Computed values

r2SCAN gives AlGa₂ZnCa (I4̄m2) a shear elastic modulus of 53.3 GPa, an elastic modulus (E) of 127 GPa, a transverse contraction ratio of 0.19, a ρ_calc of 4.73 g/cc, a bulk modulus under hydrostatic loading of 67.8 GPa and a universal elastic anisotropy index of 0.17. r2SCAN predicts that TiZr₂MgN (P4/mmm) has a shear elastic modulus of 77.7 GPa, an elastic modulus (E) of 195 GPa, a transverse contraction ratio of 0.26, a ρ_calc of 5.19 g/cc, a bulk modulus under hydrostatic loading of 135 GPa and a universal elastic anisotropy index of 0.12.